{"compound": "CaLaCo4P4", "space_group": "P4/mmm", "system": "neutral B interstitial, 40-atom cell, from the pure elements", "method": "DFT-r2SCAN", "E_f [eV]": 0.94}
{"compound": "wurtsalt ZrZnN2 (11-20) surface", "space_group": "P3m1, #156", "system": "film thickness 9.8 Å", "method": "DFT-PBEsol", "surface energy per unit area [J m⁻²]": 1.55}
{"compound": "Ni3WMo2P3", "space_group": "Amm2, #38", "method": "DFT-r2SCAN", "DOS within ~0.4 eV of EF [states/eV per atom]": 0.604, "WNiP–MoNiP mixing energy (P-62m endmembers as reference) [meV/atom]": -2.417}
{"compound": "Rh2S3", "space_group": "Pbcn", "system": "(010) surface, 8.9 Å film", "method": "HISS", "theoretical energy gap [eV]": 0.94, "experimental value": "bulk Rh2S3 (orthorhombic, Pbcn): band gap 0.8 eV (thermal gap)"}